BeIn₂Cl₄ in I4̄2m / r²SCAN+rVV10 shifted to the HSE06 gap / index of refraction at 589 nm: 2.13
Ba₂AuZn₃In₄ in P4̄m2, Au-197 Mossbauer data / DFT (r2SCAN) / gold quadrupole splitting Δ: 0.14 mm/s / electric field gradient Vzz at Au: 1.31 ×10²¹ V/m² / Au quadrupolar asymmetry parameter ηQ: 0.00
K2U2VSe6 in C2/m / r²SCAN+rVV10 shifted to the HSE06 gap / α_dir(589 nm): 40 per μm
Re₆IrPd in P6̄m2, Ir-193 Mossbauer data / DFT (r2SCAN) / iridium quadrupole splitting Δ: -0.96 mm/s / electric field gradient Vzz at Ir: -6.19 ×10²¹ V/m² / Ir quadrupolar asymmetry parameter ηQ: 0.00
orthorhombic AuSn₄(001) on top of cubic Si(111) / r²SCAN+rVV10 (remark: this method failed a lab check: work of separation) / work of separation (WoS): 1.80 J/m2
Zr2PdPt in Pmn21 / DFT (r2SCAN) / E_above_hull: 8 meV per atom
Rb₂KHg₃F₁₂ in P1̄ / DFT (r2SCAN) / net magnetization: 0.06 μB per atom
kieserite (MgSO₄·H₂O), evaluated at temperature T = 300 K / DFT (r2SCAN) / percentage of the inverse lifetime of heat-carrying phonons due to four-phonon collisions: 12 / percent of lattice heat conduction due to interband phonon tunneling: 7
Y₂PtAu₃ in Pmm2 / DFT (r2SCAN) / electric field gradient Vzz at Pt: 25.4 ×10²¹ V/m² / Pt quadrupolar asymmetry parameter ηQ: 0.71
TaAuZn in P4/nmm, 197Au Mössbauer spectrum / DFT (r2SCAN) / gold quadrupole splitting Δ: -0.08 mm/s / electric field gradient Vzz at Au: -0.77 ×10²¹ V/m² / Au quadrupolar asymmetry parameter ηQ: 0.00
InNbO₄ in C2/m, Mg_In, at the defect's most favorable μ limit / r²SCAN with HSE06 band edges / formation energy with the Fermi level at midgap: 0.64 eV
La₂Co₂AlC in Immm / r²SCAN + SOC / MCA constant: 0.14 MJ/m³ / magnetic anisotropy ΔE: 0.049 meV per magnetic atom
Sr₂NiAuSn₄ in Amm2 / DFT (r2SCAN) / electric field gradient Vzz at Au: -6.40 ×10²¹ V/m² / Au quadrupolar asymmetry parameter ηQ: 0.40
LiAg2IrF8 in P2/m / r²SCAN+rVV10 / electric field gradient Vzz at Ag: -3.35 ×10²¹ V/m²
Fe₂RhAl₃ in P4/mmm / r²SCAN + SOC / local orbital moment on Fe for spin quantisation along the a axis: 0.055 μB / Fe orbital moment for magnetization along the c axis: 0.057 μB
CaCu₃Ir₄O₁₂ in Im3̄ / DFT (r2SCAN) / Ir quadrupolar asymmetry parameter ηQ: 0.00 / Ir quadrupolar coupling constant CQ (absolute value): 177 MHz / highest nuclear quadrupole resonance frequency of iridium: 88.5 MHz